compound, case, functional, remark, barrier to hop into a neighbouring Ti vacancy [eV]
substitutional Sb on the Ti site in amorphous Ti47N33O20, site-averaged, DFT (r2SCAN), not checked against measurements; a learned potential made the glass; some hops don't start from their lowest state; sites were chosen for an easy hop of the host's atom, 0.33